Relaxed structures from a DFT study of an N dangling bond (backed by three Ga) near the interface of Al2SiO5 on GaN(0001)

They can include metastable forms and reference structures, such as a clean host or a free molecule. Learned potentials proposed many of the starting structures, and made any amorphous part.

A reaction's end (Al30Ga75H4N75O76Si15), relaxed in r2SCAN:
275
Lattice="11.4785 0 0 -0.4415 11.47 0 0.5053 -0.5656 23.5528" pbc="T T T"
N 3.577 0.937 0.029
N 7.235 8.609 0.037
N 0.99 10.139 0.031
N 0.471 1.665 0.063
N 2.718 3.961 0.089
N 8.074 5.549 0.071
N 10.281 7.844 0.064
N 9.379 10.873 0.078
Ga 8.448 0.715 0.508
Ga 5.303 1.459 0.456
Ga 7.574 3.73 0.559
Ga 4.512 4.534 0.595
Ga 1.421 5.298 0.637
Ga 9.879 6.006 0.618
Ga 6.698 6.835 0.625
Ga 3.632 7.548 0.551
Ga 5.84 9.837 0.564
Ga 2.827 10.641 0.552
Ga 2.301 2.127 0.684
Ga 10.706 2.997 0.668
Ga 0.59 8.344 0.656
Ga 8.935 9.083 0.722
Ga -0.326 11.379 0.721
N 8.475 0.687 2.484
N 5.418 1.458 2.48
N 7.595 3.745 2.511
N 4.517 4.5 2.549
N 3.619 7.559 2.537
N 5.848 9.883 2.528
N 2.282 2.208 2.631
N 10.69 2.983 2.605
N 1.429 5.298 2.581
N 9.828 6.039 2.571
N 6.725 6.813 2.579
N 0.561 8.333 2.589
N 8.947 9.101 2.638
N 2.754 10.607 2.561
N -0.344 11.38 2.638
Ga 6.713 0.194 3.169
Ga 3.648 0.926 3.159
Ga 8.909 2.467 3.175
Ga 5.834 3.222 3.169
Ga 2.751 3.995 3.197
Ga 11.146 4.769 3.221
Ga 8.047 5.529 3.183
Ga 4.949 6.292 3.176
Ga 1.885 7.067 3.235
Ga 10.277 7.82 3.232
Ga 7.156 8.6 3.206
Ga 4.074 9.348 3.173
Ga 1.012 10.118 3.237
Ga 9.355 10.899 3.227
Ga 0.534 1.702 3.256
N 6.724 0.184 5.135
N 3.635 0.935 5.144
N 8.924 2.467 5.132
N 5.837 3.237 5.128
N 8.051 5.528 5.141
N 4.95 6.294 5.133
N 4.077 9.352 5.144
N 0.538 1.697 5.204
N 2.748 3.997 5.158
N 11.147 4.763 5.165
N 1.871 7.066 5.181
N 10.271 7.832 5.18
N 7.16 8.597 5.159
N 0.988 10.123 5.189
N 9.367 10.893 5.174
Ga 11.576 -0.088 5.833
Ga 8.484 0.692 5.795
Ga 5.391 1.456 5.772
Ga 2.318 2.209 5.802
Ga 10.689 2.98 5.79
Ga 7.6 3.74 5.769
Ga 4.513 4.514 5.774
Ga 1.437 5.276 5.798
Ga 9.821 6.041 5.779
Ga 6.711 6.804 5.769
Ga 3.647 7.573 5.796
Ga 0.559 8.347 5.829
Ga 8.927 9.103 5.797
Ga 5.831 9.87 5.789
Ga 2.76 10.626 5.81
N 8.499 0.692 7.747
N 5.384 1.466 7.725
N 10.698 2.982 7.742
N 7.604 3.738 7.724
N 4.505 4.517 7.728
N 1.438 5.28 7.747
N 9.833 6.044 7.723
N 6.707 6.803 7.721
N 3.647 7.568 7.745
N 5.828 9.873 7.746
N 11.568 -0.093 7.802
N 2.307 2.208 7.779
N 0.57 8.361 7.785
N 8.932 9.098 7.753
N 2.75 10.619 7.784
Ga 6.718 0.201 8.345
Ga 8.053 5.54 8.31
Ga 3.642 0.926 8.406
Ga 0.526 1.701 8.393
Ga 8.938 2.477 8.376
Ga 5.823 3.251 8.359
Ga 2.755 4.007 8.39
Ga 11.154 4.764 8.359
Ga 4.946 6.287 8.401
Ga 1.893 7.063 8.392
Ga 10.276 7.83 8.367
Ga 7.156 8.586 8.364
Ga 4.071 9.334 8.427
Ga 9.35 10.871 8.429
Ga 0.994 10.142 8.473
N 8.075 5.555 10.238
N 6.713 0.231 10.272
N 8.949 2.495 10.339
N 5.815 3.269 10.308
N 11.169 4.76 10.313
N 1.9 7.061 10.328
N 10.309 7.819 10.307
N 7.146 8.575 10.306
N 3.639 0.92 10.38
N 0.504 1.696 10.363
N 2.743 4.009 10.363
N 4.941 6.265 10.362
N 4.072 9.306 10.384
N 9.31 10.861 10.413
N 0.981 10.176 10.495
Ga 7.598 3.8 10.848
Ga 5.403 1.471 10.933
Ga 2.289 2.209 10.886
Ga 9.832 6.046 10.854
Ga 6.718 6.785 10.892
Ga 0.584 8.328 10.949
Ga 5.846 9.889 10.902
Ga 8.44 0.719 10.968
Ga 10.7 3.01 10.977
Ga 4.503 4.512 11.04
Ga 1.437 5.306 10.957
Ga 8.91 9.023 11.014
Ga 11.487 -0.06 11.054
Ga 3.644 7.53 11.115
Ga 2.818 10.599 11.117
H 9.019 8.661 12.495
O 6.013 10.347 12.615
O 7.568 3.842 12.698
O 9.793 5.683 12.704
O 6.842 6.423 12.683
O 8.347 1.096 12.841
O 5.452 1.822 12.796
O 2.237 2.095 12.753
O 0.963 8.19 12.764
O 11.085 0.381 12.913
O 11.104 3.165 12.888
O 4.166 4.172 12.913
O 1.192 5.465 12.861
O 3.576 7.092 12.898
O 3.312 10.472 12.888
Al 7.107 2.274 13.403
Al 0.617 1.784 13.517
Al 11.146 4.842 13.48
Al 8.19 5.44 13.502
Al 3.869 2.252 13.603
Al 2.155 6.673 13.789
Al 9.504 0.198 13.9
O 8.139 10.107 14.024
Si 6.452 10.089 14.106
Si 0.555 8.836 14.191
Al 6.357 7.058 14.289
Si 4.282 4.78 14.442
O 1.337 10.225 14.44
Si 2.875 10.817 14.384
O 10.498 8.906 14.489
O 8.133 7.051 14.624
O 5.943 8.662 14.644
O 3.462 0.917 14.668
O 8.738 4.485 14.878
O 5.565 5.611 14.853
Al 8.838 8.65 14.862
O 7.084 2.42 15.074
O 4.093 3.269 15.136
O 2.953 5.524 15.095
O 1.159 7.554 15.089
O 6.472 -0.269 15.17
O 0.787 1.726 15.194
O 11.192 5.25 15.258
O 9.723 0.763 15.486
O 3.551 10.287 15.847
Si 9.76 4.756 16.019
Al 0.102 6.75 16.43
O 8.625 9.259 16.433
Al 1.044 0.799 16.566
Si 6.654 2.428 16.569
Al 5.604 -0.363 16.657
Al 3.592 2.399 16.726
O 5.281 1.527 16.842
O 10.117 3.361 16.826
O 1.798 3.507 16.943
O 0.752 10.557 16.869
Al 9.486 1.399 17.029
Al 2.796 5.052 16.96
O 9.693 6.104 16.956
O 6.634 3.872 17.247
O 2.668 0.972 17.309
O 1.464 6.173 17.411
O 11.149 8.133 17.407
Al 2.645 10.632 17.394
O 7.741 1.572 17.508
Al 0.253 3.237 17.668
O 3.887 6.579 17.666
O 6.711 6.757 17.716
O 4.013 3.863 17.768
O 6.526 10.142 17.783
O 11.315 1.387 17.878
Si 8.142 9.71 17.851
Si 0.381 9.409 17.973
Al 8.432 6.727 18.222
O 2.02 9.047 18.192
O 4.197 10.82 18.225
O 9.347 -0.268 18.267
Al 2.417 7.317 18.441
Si 5.316 6.884 18.495
Al 5.572 4.09 18.589
O 8.429 8.435 18.824
O 11.326 4.107 19.12
O 4.936 8.288 19.216
Al 5.413 10.028 19.209
O 11.221 10.183 19.199
Al 10.75 0.152 19.257
O 9.178 2.542 19.32
O 8.821 5.296 19.265
Al 7.566 1.722 19.365
O 5.374 5.582 19.543
Si 9.768 4.069 19.612
O 6.165 2.78 19.67
O 7.074 0.126 20.016
O 2.06 6.927 20.035
H 4.565 2.161 20.421
O 10.681 0.902 20.91
O 5.358 9.987 21.051
O 10.126 3.787 21.247
O 1.705 -0.394 21.253
O 7.756 2.055 21.31
O 4.539 2.537 21.316
O 1.387 2.555 21.296
O 2.323 4.717 21.309
O 9.381 7.282 21.299
O 6.346 7.506 21.331
O 2.907 9.016 21.344
O 8.042 9.844 21.32
O 0.227 8.637 21.445
O 6.673 4.506 21.472
Al 5.65 5.905 21.51
O 0.277 6.02 21.468
Si 2.408 6.355 21.494
O 4.04 6.684 21.496
Si 6.747 10.776 21.48
Al 9.498 2.128 21.597
Si 6.365 2.954 21.559
Al 0.439 4.239 21.568
Al 4.583 8.448 21.571
Al 7.928 8.132 21.688
Al 0.837 0.966 21.772
Si 1.512 9.592 21.813
Al 2.955 3.194 21.857
Si 10.867 7.313 21.86
H 8.559 5.011 22.604
H 9.89 10.228 22.612
N 7.181 -0.338 23.238
N 6.299 2.69 23.364
N 2.311 6.52 23.369
N 9.472 1.931 23.463
N 11.694 4.163 23.508
N 5.475 5.726 23.523
N 4.621 8.744 23.5

A reaction's end (Al30Ga75H4N75O76Si15), relaxed in r2SCAN:
275
Lattice="11.4785 0 0 -0.4415 11.47 0 0.5053 -0.5656 23.5528" pbc="T T T"
N 7.227 8.6 0.042
N 0.441 1.651 0.069
N 2.682 3.953 0.096
N 8.068 5.541 0.079
N 10.276 7.854 0.059
N 0.982 10.11 0.07
N 9.356 10.869 0.083
Ga 5.248 1.468 0.381
Ga 8.421 0.724 0.5
Ga 7.547 3.716 0.543
Ga 3.639 7.53 0.544
Ga 4.497 4.504 0.567
Ga 1.413 5.284 0.636
Ga 9.863 6.001 0.607
Ga 6.687 6.816 0.623
Ga 5.836 9.833 0.562
Ga 2.836 10.615 0.584
Ga 2.27 2.147 0.677
Ga 10.674 3.003 0.659
Ga 0.58 8.304 0.685
Ga 8.92 9.078 0.73
Ga -0.36 11.37 0.735
N 5.369 1.44 2.433
N 8.455 0.683 2.479
N 7.583 3.732 2.509
N 4.499 4.493 2.541
N 3.608 7.551 2.534
N 5.836 9.874 2.526
N 2.271 2.191 2.618
N 10.676 2.977 2.597
N 1.415 5.292 2.584
N 9.815 6.035 2.565
N 6.713 6.805 2.579
N 0.551 8.321 2.604
N 8.936 9.093 2.642
N 2.745 10.605 2.56
N -0.36 11.37 2.642
Ga 6.685 0.194 3.147
Ga 5.813 3.207 3.139
Ga 3.633 0.922 3.176
Ga 8.894 2.462 3.171
Ga 2.74 3.988 3.187
Ga 11.132 4.764 3.217
Ga 8.033 5.516 3.175
Ga 4.938 6.277 3.169
Ga 1.879 7.053 3.24
Ga 10.26 7.808 3.239
Ga 7.142 8.589 3.205
Ga 4.068 9.335 3.174
Ga 0.998 10.109 3.239
Ga 9.332 10.894 3.229
Ga 0.519 1.698 3.251
N 6.708 0.18 5.119
N 3.622 0.926 5.148
N 8.914 2.459 5.129
N 5.824 3.223 5.109
N 8.04 5.519 5.136
N 4.94 6.284 5.129
N 4.064 9.344 5.141
N 0.527 1.69 5.198
N 2.735 3.986 5.151
N 11.136 4.756 5.162
N 1.863 7.057 5.184
N 10.26 7.823 5.183
N 7.149 8.589 5.157
N 0.978 10.116 5.187
N 9.354 10.886 5.173
Ga 11.564 -0.095 5.83
Ga 8.469 0.686 5.787
Ga 5.381 1.45 5.768
Ga 2.305 2.203 5.803
Ga 10.677 2.973 5.786
Ga 7.585 3.731 5.758
Ga 4.504 4.502 5.764
Ga 1.426 5.266 5.795
Ga 9.809 6.031 5.779
Ga 6.701 6.794 5.764
Ga 3.639 7.562 5.795
Ga 0.549 8.337 5.829
Ga 8.916 9.095 5.796
Ga 5.821 9.865 5.781
Ga 2.749 10.616 5.813
N 8.49 0.684 7.74
N 5.376 1.459 7.721
N 10.69 2.974 7.738
N 7.594 3.73 7.715
N 4.498 4.508 7.72
N 1.43 5.272 7.744
N 9.826 6.035 7.722
N 6.699 6.793 7.717
N 3.64 7.559 7.742
N 5.821 9.866 7.739
N 11.561 -0.101 7.798
N 2.299 2.2 7.778
N 0.563 8.353 7.784
N 8.926 9.09 7.75
N 2.742 10.611 7.783
Ga 6.709 0.194 8.339
Ga 8.045 5.53 8.306
Ga 3.635 0.919 8.404
Ga 0.517 1.694 8.391
Ga 8.928 2.471 8.37
Ga 5.816 3.244 8.356
Ga 2.748 4.001 8.387
Ga 11.147 4.756 8.358
Ga 4.939 6.277 8.397
Ga 1.885 7.055 8.392
Ga 10.269 7.821 8.367
Ga 7.148 8.577 8.358
Ga 4.065 9.324 8.423
Ga 9.342 10.864 8.424
Ga 0.986 10.133 8.472
N 8.071 5.545 10.234
N 6.707 0.225 10.265
N 8.944 2.488 10.334
N 5.812 3.263 10.306
N 11.166 4.752 10.311
N 1.895 7.053 10.328
N 10.306 7.811 10.307
N 7.141 8.566 10.299
N 3.636 0.913 10.378
N 0.499 1.69 10.359
N 2.739 4.003 10.36
N 4.935 6.258 10.358
N 4.068 9.296 10.378
N 9.306 10.853 10.407
N 0.977 10.166 10.494
Ga 5.401 1.465 10.933
Ga 2.285 2.202 10.882
Ga 7.595 3.792 10.851
Ga 9.828 6.037 10.854
Ga 6.714 6.776 10.887
Ga 5.842 9.881 10.892
Ga 11.484 -0.067 11.048
Ga 8.435 0.711 10.96
Ga 10.695 3.004 10.977
Ga 4.498 4.506 11.039
Ga 1.433 5.298 10.96
Ga 0.581 8.319 10.954
Ga 8.905 9.014 11.009
Ga 3.639 7.522 11.116
Ga 2.815 10.591 11.111
H 9.013 8.65 12.49
O 6.022 10.34 12.602
O 2.237 2.093 12.746
O 7.574 3.833 12.702
O 9.795 5.676 12.703
O 6.841 6.411 12.675
O 8.349 1.085 12.831
O 5.457 1.819 12.795
O 0.966 8.181 12.772
O 11.09 0.374 12.904
O 11.103 3.16 12.886
O 4.162 4.168 12.912
O 1.191 5.46 12.864
O 3.571 7.086 12.899
O 3.316 10.446 12.878
Al 7.113 2.262 13.407
Al 0.619 1.781 13.511
Al 11.146 4.838 13.487
Al 8.192 5.433 13.504
Al 3.87 2.249 13.598
Al 2.15 6.671 13.796
Al 9.509 0.188 13.883
O 8.146 10.098 14.017
Si 6.459 10.083 14.093
Si 0.559 8.837 14.195
Al 6.356 7.052 14.28
Si 4.282 4.775 14.442
O 1.342 10.226 14.438
Si 2.886 10.806 14.372
O 10.501 8.905 14.488
O 3.47 0.904 14.647
O 8.133 7.041 14.613
O 5.948 8.658 14.633
O 5.566 5.607 14.845
Al 8.841 8.637 14.847
O 8.755 4.493 14.887
O 6.486 -0.268 15.149
O 7.13 2.405 15.079
O 4.099 3.26 15.131
O 2.955 5.524 15.099
O 1.157 7.563 15.107
O 0.793 1.729 15.186
O 11.207 5.258 15.263
O 9.738 0.761 15.463
O 3.57 10.28 15.831
Si 9.78 4.775 16.023
O 8.646 9.219 16.427
Al 0.1 6.787 16.469
Al 5.638 -0.365 16.645
Al 1.077 0.814 16.559
Si 6.687 2.443 16.573
Al 3.638 2.406 16.738
O 5.32 1.526 16.835
O 10.119 3.379 16.846
O 1.794 3.521 16.946
O 0.773 10.568 16.877
Al 9.513 1.423 16.989
Al 2.798 5.057 16.963
O 9.726 6.135 16.956
O 6.616 3.897 17.215
O 2.7 0.98 17.294
O 1.476 6.191 17.425
Al 2.684 10.643 17.377
O 7.795 1.606 17.518
O 11.181 8.168 17.496
Al 0.262 3.252 17.681
O 4.018 3.883 17.749
O 3.904 6.596 17.687
O 6.731 6.775 17.721
Si 8.165 9.696 17.837
O 6.555 10.136 17.753
O 11.325 1.402 17.863
Si 0.438 9.45 18.02
O 9.401 -0.303 18.248
Al 8.447 6.731 18.232
O 2.069 9.069 18.207
O 4.232 10.814 18.205
Si 5.34 6.888 18.509
Al 2.435 7.327 18.454
Al 5.571 4.072 18.594
O 8.452 8.438 18.832
O 11.34 4.097 19.146
Al 10.771 0.184 19.235
O 8.847 5.283 19.25
O 4.974 8.297 19.244
Al 5.456 10.052 19.205
O 11.387 10.302 19.27
Al 7.569 1.71 19.383
O 9.217 2.499 19.421
O 5.403 5.58 19.544
O 6.251 2.821 19.625
Si 9.783 4.063 19.643
O 7.086 0.076 19.964
O 2.061 6.96 20.055
O 10.737 0.872 20.919
O 5.352 9.996 21.06
O 7.696 1.983 21.326
O 1.444 2.558 21.296
O 4.635 2.831 21.349
O 10.138 3.791 21.274
O 2.292 4.734 21.317
O 9.385 7.334 21.284
O 6.354 7.489 21.34
O 8.038 9.858 21.339
O 0.212 8.708 21.445
O 2.933 8.988 21.362
O 2.048 -0.296 21.472
Si 6.282 2.98 21.493
O 6.798 4.509 21.483
Al 5.691 5.852 21.496
O 0.246 6.043 21.455
Si 2.44 6.355 21.496
O 4.067 6.658 21.488
Al 4.639 8.414 21.547
Si 6.741 10.794 21.476
Al 9.453 2.129 21.555
Al 0.457 4.254 21.574
Al 7.921 8.145 21.699
Al 0.835 1.024 21.792
Al 3.055 3.231 21.807
Si 10.859 7.334 21.859
Si 1.555 9.498 21.892
H 2.908 0.002 22.003
H 8.516 4.986 22.611
H 9.855 10.226 22.617
N 7.151 -0.344 23.239
N 3.987 0.341 23.441
N 9.46 1.925 23.436
N 6.299 2.683 23.38
N 2.313 6.521 23.365
N 11.685 4.167 23.509
N 5.471 5.705 23.516
N 4.62 8.732 23.496

A reaction's end (Al30Ga75H4N75O76Si15), relaxed in r2SCAN:
275
Lattice="11.4785 0 0 -0.4415 11.47 0 0.5053 -0.5656 23.5528" pbc="T T T"
N 7.234 8.606 0.037
N 0.995 10.128 0.014
N 0.458 1.667 0.066
N 2.684 3.961 0.086
N 8.074 5.55 0.083
N 10.284 7.844 0.05
N 9.377 10.871 0.075
Ga 5.297 1.482 0.439
Ga 8.444 0.728 0.507
Ga 3.643 7.541 0.532
Ga 5.835 9.843 0.55
Ga 7.557 3.728 0.559
Ga 4.497 4.502 0.57
Ga 1.412 5.277 0.638
Ga 9.871 5.998 0.615
Ga 6.693 6.821 0.622
Ga 2.846 10.639 0.564
Ga 2.296 2.136 0.659
Ga 10.688 3.005 0.661
Ga 0.587 8.326 0.657
Ga 8.933 9.081 0.721
Ga -0.338 11.391 0.725
N 8.472 0.684 2.483
N 5.406 1.451 2.475
N 7.595 3.741 2.52
N 4.508 4.497 2.543
N 3.617 7.558 2.52
N 5.841 9.879 2.514
N 2.28 2.199 2.616
N 10.685 2.981 2.601
N 1.422 5.297 2.582
N 9.824 6.039 2.568
N 6.719 6.809 2.575
N 0.56 8.331 2.581
N 8.946 9.097 2.634
N 2.752 10.6 2.551
N -0.345 11.373 2.634
Ga 6.705 0.193 3.159
Ga 3.645 0.925 3.157
Ga 0.533 1.703 3.248
Ga 8.905 2.466 3.176
Ga 5.827 3.22 3.158
Ga 2.747 3.989 3.187
Ga 11.14 4.767 3.22
Ga 8.042 5.525 3.18
Ga 4.943 6.282 3.167
Ga 1.886 7.061 3.229
Ga 10.273 7.814 3.231
Ga 7.15 8.594 3.198
Ga 4.074 9.34 3.171
Ga 1.01 10.113 3.235
Ga 9.349 10.896 3.225
N 6.721 0.178 5.128
N 3.63 0.928 5.141
N 8.922 2.462 5.133
N 5.832 3.232 5.123
N 8.048 5.525 5.139
N 4.946 6.289 5.127
N 4.073 9.347 5.138
N 0.534 1.692 5.197
N 2.743 3.99 5.152
N 11.143 4.759 5.164
N 1.869 7.062 5.175
N 10.269 7.828 5.177
N 7.157 8.593 5.152
N 0.986 10.118 5.184
N 9.365 10.888 5.17
Ga 11.574 -0.092 5.829
Ga 8.48 0.687 5.79
Ga 5.387 1.452 5.765
Ga 2.314 2.205 5.799
Ga 10.686 2.975 5.787
Ga 7.595 3.736 5.764
Ga 4.509 4.508 5.767
Ga 1.434 5.27 5.794
Ga 9.817 6.036 5.778
Ga 6.707 6.799 5.763
Ga 3.644 7.567 5.793
Ga 0.557 8.341 5.827
Ga 8.924 9.098 5.793
Ga 5.829 9.866 5.783
Ga 2.757 10.621 5.808
N 8.497 0.685 7.743
N 5.381 1.461 7.72
N 10.696 2.976 7.74
N 7.6 3.733 7.72
N 4.502 4.511 7.723
N 1.435 5.274 7.744
N 9.831 6.038 7.723
N 6.703 6.796 7.716
N 3.644 7.561 7.741
N 8.931 9.091 7.749
N 5.825 9.867 7.74
N 11.566 -0.099 7.798
N 2.305 2.202 7.777
N 0.569 8.355 7.783
N 2.747 10.613 7.78
Ga 6.714 0.196 8.338
Ga 8.05 5.534 8.307
Ga 3.64 0.92 8.403
Ga 0.523 1.695 8.391
Ga 8.935 2.472 8.372
Ga 5.82 3.246 8.357
Ga 2.753 4.002 8.389
Ga 11.152 4.758 8.358
Ga 4.944 6.279 8.398
Ga 1.891 7.056 8.392
Ga 10.275 7.823 8.367
Ga 7.153 8.578 8.357
Ga 4.069 9.326 8.422
Ga 9.348 10.865 8.425
Ga 0.991 10.136 8.471
N 8.074 5.549 10.236
N 6.709 0.226 10.265
N 8.947 2.489 10.335
N 5.813 3.265 10.308
N 11.168 4.754 10.313
N 1.899 7.052 10.329
N 10.309 7.813 10.308
N 7.143 8.567 10.297
N 3.637 0.912 10.378
N 0.502 1.69 10.36
N 2.742 4.002 10.363
N 4.939 6.258 10.36
N 4.069 9.296 10.378
N 9.308 10.854 10.41
N 0.98 10.167 10.495
Ga 7.597 3.794 10.848
Ga 5.401 1.465 10.932
Ga 2.287 2.202 10.883
Ga 9.831 6.039 10.855
Ga 6.717 6.778 10.888
Ga 5.844 9.882 10.888
Ga 11.486 -0.066 11.05
Ga 8.436 0.713 10.961
Ga 10.698 3.004 10.977
Ga 4.5 4.506 11.045
Ga 1.435 5.297 10.961
Ga 0.586 8.319 10.952
Ga 8.907 9.015 11.009
Ga 3.643 7.522 11.117
Ga 2.818 10.59 11.114
H 8.998 8.638 12.487
O 6.014 10.339 12.601
O 2.234 2.092 12.748
O 7.57 3.837 12.699
O 9.794 5.681 12.706
O 6.837 6.412 12.679
O 8.343 1.09 12.832
O 5.45 1.82 12.794
O 0.978 8.172 12.768
O 11.087 0.376 12.908
O 11.1 3.16 12.888
O 4.157 4.169 12.923
O 1.191 5.453 12.869
O 3.578 7.078 12.901
O 3.31 10.441 12.884
Al 7.105 2.267 13.404
Al 0.616 1.781 13.515
Al 11.142 4.836 13.49
Al 8.189 5.434 13.503
Al 3.865 2.248 13.603
Al 2.152 6.668 13.79
Al 9.504 0.195 13.885
O 8.141 10.103 14.013
Si 6.453 10.086 14.091
Si 0.559 8.824 14.19
Al 6.349 7.052 14.281
O 1.338 10.212 14.444
Si 2.876 10.803 14.376
Si 4.274 4.774 14.455
O 10.498 8.888 14.464
O 3.464 0.9 14.65
O 8.126 7.041 14.621
O 5.947 8.661 14.635
Al 8.839 8.639 14.838
O 8.756 4.483 14.878
O 5.557 5.61 14.854
O 6.47 -0.264 15.144
O 7.095 2.42 15.074
O 4.083 3.259 15.141
O 2.949 5.526 15.118
O 1.16 7.547 15.099
O 0.795 1.734 15.19
O 11.2 5.252 15.271
O 9.728 0.771 15.465
O 3.557 10.284 15.844
Si 9.765 4.763 16.029
Al 0.101 6.758 16.444
O 8.66 9.248 16.413
Al 5.612 -0.363 16.635
Al 1.066 0.834 16.575
Si 6.666 2.45 16.571
Al 3.626 2.41 16.749
O 5.301 1.527 16.84
O 10.108 3.375 16.856
O 0.762 10.586 16.875
Al 9.492 1.399 17.006
O 1.768 3.524 16.974
Al 2.774 5.056 16.979
O 9.697 6.121 16.957
O 6.597 3.903 17.219
O 2.692 0.985 17.309
O 11.162 8.154 17.412
Al 2.66 10.644 17.39
O 7.768 1.608 17.508
O 1.455 6.188 17.465
Al 11.714 3.25 17.712
O 3.877 6.634 17.741
O 6.544 10.131 17.728
O 4.004 3.898 17.754
O 6.701 6.788 17.75
Si 8.163 9.714 17.819
O 11.316 1.401 17.884
Si 0.382 9.438 17.972
O 9.361 -0.263 18.233
Al 8.431 6.742 18.228
O 2.019 9.073 18.211
O 4.22 10.798 18.219
Al 2.391 7.34 18.49
Al 5.559 4.075 18.604
Si 5.319 6.899 18.55
O 8.441 8.455 18.813
O 11.315 4.109 19.171
Al 5.491 10.078 19.196
O 11.22 10.204 19.205
Al 10.741 0.172 19.256
O 8.826 5.316 19.265
O 4.991 8.31 19.326
Al 7.554 1.719 19.371
O 9.168 2.544 19.4
O 6.229 2.815 19.626
O 5.377 5.578 19.57
Si 9.748 4.085 19.655
O 7.091 0.068 19.945
O 2.09 7.101 20.143
O 10.659 0.916 20.91
O 5.36 10.024 21.07
O 2.967 9.339 21.234
H 3.342 10.238 21.174
O 1.644 -0.36 21.262
O 7.675 1.954 21.327
O 1.406 2.577 21.3
O 10.101 3.805 21.285
O 2.331 4.726 21.264
O 9.397 7.309 21.277
O 6.387 7.461 21.338
O 8.035 9.852 21.324
O 4.631 2.799 21.366
O 0.272 6.004 21.44
O 0.261 8.605 21.416
Si 6.271 2.963 21.51
O 6.792 4.491 21.482
Al 5.687 5.833 21.512
Si 2.43 6.329 21.516
O 4.059 6.706 21.497
Al 4.745 8.384 21.496
Si 6.764 10.82 21.483
Al 9.428 2.14 21.569
Al 0.447 4.22 21.555
Al 7.949 8.14 21.7
Al 0.798 1.024 21.78
Al 3.045 3.205 21.801
Si 1.413 9.644 21.837
Si 10.871 7.286 21.854
H 8.529 4.987 22.615
H 9.874 10.24 22.608
N 7.181 -0.339 23.245
N 9.463 1.935 23.449
N 6.315 2.693 23.395
N 2.314 6.521 23.355
N 4.617 8.736 23.442
N 4.075 0.36 23.545
N 11.687 4.169 23.503
N 5.472 5.707 23.509
